Simulation summary

Li3TlBi2 (P-3m1) / r²SCAN / net magnetization: 0.0 μB/atom
Li2PbO3 (C2/c) / r²SCAN / net magnetization: 0.0 μB/atom
Th₂ScB₆C₃ (P6/mmm) / r²SCAN / net magnetization: 0.0 μB/atom
SrThO₃ (Pnma) / r²SCAN / net magnetization: 0.0 μB/atom
TiCoH₃ (Cmcm) / r²SCAN / net magnetization: 0.0 μB/atom
Cs4PdAu2H12 (P4/mmm) / r2SCAN+rVV10 / net magnetization: 0.0 μB/atom
Zn₂SeS (P4̄m2) / r²SCAN / net magnetization: 0.0 μB/atom
LiYPtGe (F-43m) / r²SCAN / net magnetization: 0.0 μB/atom
alpha-PbO2-type GeO2 (Pbcn) / r²SCAN / net magnetization: 0.0 μB/atom
CuTeSe (Pmn2₁) / r2SCAN+rVV10 / net magnetization: 0.0 μB/atom
BaPbTi₂O₆ (I4mm) / r²SCAN / net magnetization: 0.0 μB/atom
NaGaSi₂ (I4̄2d) / GGA-PBE / net magnetization: 0.0 μB/atom
AgBe3AlS5 (P3m1) / r²SCAN / net magnetization: 0.0 μB/atom
NbO2F (Cc) / r2SCAN+rVV10 / net magnetization: 0.0 μB/atom
SrPt₂Ga₂ (I4/mmm) / r²SCAN / net magnetization: 0.0 μB/atom
Rb₂Pd₃Se₄ (Fmmm) / r2SCAN+rVV10 / net magnetization: 0.0 μB/atom
Y₃InH₄ (P4/mmm) / r²SCAN / net magnetization: 0.0 μB/atom
Re₄Os₂PdC (P6̄m2) / r²SCAN / net magnetization: 0.0 μB/atom
Cs₂TlBiF₆ (Fm3̄m) / r²SCAN / net magnetization: 0.0 μB/atom
LiSnN (P6₃mc) / optB86b-vdW / net magnetization: 0.0 μB/atom
Li₂Zn₂O₃ (C2/m) / r²SCAN / net magnetization: 0.0 μB/atom
Ti₃Ni₁₅Ru₅P₆ (Cm) / GGA-PBEsol / net magnetization: 0.0 μB/atom
Li7Cu4Si4 (P-4m2) / r²SCAN / net magnetization: 0.0 μB/atom
NiAs-type NbS (P6₃/mmc) / r²SCAN / net magnetization: 0.0 μB/atom
TlBi(IO₃)₄ (P2₁2₁2) / r2SCAN+rVV10 / net magnetization: 0.0 μB/atom
Tl₄SnS₃ (I4cm) / r²SCAN / net magnetization: 0.0 μB/atom
NaBeF₃ (P2₁/c) / r2SCAN+rVV10 / net magnetization: 0.0 μB/atom
Li₂S₂ (P6₃/mmc) / r2SCAN+rVV10 / net magnetization: 0.0 μB/atom
AgBiP₂Se₆ (P312) / HSE / net magnetization: 0.0 μB/atom
YZrS2 (R-3m) / r²SCAN / net magnetization: 0.0 μB/atom
TaMn₂B₄ (Immm) / r²SCAN / net magnetization: 0.7 μB/atom
Hg2Zn2(SO4)3 (C2/c) / r²SCAN / net magnetization: 0.0 μB/atom